DFT results

- 15R-zinc sulphide: r2SCAN low-frequency dielectric constant 8.5; vs lab value: ZnS (phase not stated): static permittivity = 8.4 (low frequency)
- strontium hexafluorogermanate (SrGeF6) in #225: PBEsol+D3(BJ)-ATM low-frequency dielectric constant 4.6
- BaLiSeF in #129: PBEsol low-frequency dielectric constant 11.1
- BeCdSe2 in #122: PBEsol low-frequency dielectric constant 10.0
- K4HF3 in #221: PBEsol low-frequency dielectric constant 6.5
- RbKLi2Cd2Te4 in #21: r2SCAN low-frequency dielectric constant 11.9
- Li2SiSe3 in Cc: PBEsol low-frequency dielectric constant 7.8
- In2GaAl5N8 in #8: r2SCAN low-frequency dielectric constant 9.4
- InGaCdO4 in R3m, on the lattice of InGaZnO4: PBEsol (remark: doubtful) low-frequency dielectric constant 10.3
- sodium aluminum tungstate (NaAlW2O8) in #164: PBEsol low-frequency dielectric constant 7.7
- α-UH2O4: PBEsol low-frequency dielectric constant 10.7
- NaAg2YCl6 in #146: PBEsol low-frequency dielectric constant 8.8
- Be2CuAlTe4 in I-42m: PBEsol low-frequency dielectric constant 10.1
- Ca2ZnO3 in #164: PBEsol low-frequency dielectric constant 21.8
- LiGeBiSe3 in #156: PBEsol (remark: doubtful) low-frequency dielectric constant 90.6
- BaMgPH in P4/nmm: PBEsol low-frequency dielectric constant 14.9
- Lu3NbO7 in #62: r2SCAN low-frequency dielectric constant 24.9
- KH2PO3S in #8, +3% biaxial strain in the (001) plane: PBEsol low-frequency dielectric constant 7.2
- γ-Ba4Ta2O9 in #176, -2.4% uniaxial strain along [1-100]: r2SCAN low-frequency dielectric constant 16.5
- indium germanate (In2Ge2O7) in #96, on the lattice of Y2Ge2O7: PBEsol (remark: doubtful) low-frequency dielectric constant 15.2
- Tl4WO5 in #79: PBEsol low-frequency dielectric constant 37.9
- α-sodium monouranate, +3% shear strain between [100] and [010]: PBEsol low-frequency dielectric constant 10.8
- ScAu3O6 in #2: PBEsol (remark: doubtful) low-frequency dielectric constant 12.4
- dicesium uranyl tetrachloride (Cs2UO2Cl4) in #12: PBEsol low-frequency dielectric constant 7.0